Crystal, Space group, System, Theory, Work function [eV]
Ti3Ga, Pmmn, "(100) surface, 9.2 Å film", HSE06, 4.42
AsSi, -, "neutral As-on-Si antisite (site 2 of 3) in a sheet, periodic cell with 36 atoms", r²SCAN+D4, 4.04
Ag₃F₂S (010), "Immm, No. 71", 7.3-Å-thick slab, r²SCAN+SOC, 5.16
Ba₂Cu₆P₃ (101̄0), "P6̄2m, No. 189", 6.7-Å-thick slab, BEEF-vdW, 2.81